DFT results

- Cs₂AgScI₆ (space group Fm-3m): r2SCAN+rVV10 centre of gravity of the occupied I 5p states with respect to the top of the valence band -1.48 eV
- AuGaS2 (space group Pc): r²SCAN centre of gravity of the occupied S 3p states with respect to the top of the valence band -3.68 eV
- K₂NpTe₃ (space group C2/m): r2SCAN+rVV10 centre of gravity of the occupied Te 5s states with respect to the top of the valence band -9.49 eV, n(Te 5p) per atom summed over filled states 4.7, centre of gravity of the occupied Te 5p states with respect to the top of the valence band -1.03 eV
- AuAlTe₂ (space group Pccm): r2SCAN+rVV10 centre of gravity of the occupied Te 5p states with respect to the top of the valence band -2.70 eV